r²SCAN+rVV10 run on Ti2Ni2Sn (P42/mnm) finished: density ρ = 7.58 g/cm3, decomposition energy (negative if stable) = 1 meV/atom, cohesive energy per atom = 5.14 eV atom⁻¹, D(EF) = 0.46 per eV per atom
r²SCAN+rVV10 run on Ta2NaRbO6 (P4/mmm) finished: density ρ = 7.46 g/cm3, decomposition energy (negative if stable) = 16 meV/atom, cohesive energy per atom = 6.45 eV atom⁻¹
r2SCAN run on Ga8GeO14 (Pmc21) finished: density ρ = 4.83 g/cm3, decomposition energy (negative if stable) = 72 meV/atom, cohesive energy per atom = 4.87 eV atom⁻¹
r2SCAN run on Hf4NbC4 (I4/m) finished: density ρ = 11.64 g/cm3, decomposition energy (negative if stable) = 70 meV/atom, cohesive energy per atom = 7.83 eV atom⁻¹, D(EF) = 0.46 per eV per atom